Calculated properties

Crystal  Space group  Method  Formation energy [eV atom⁻¹]
PbSnSe2  Cmmm  PBEsol  -0.5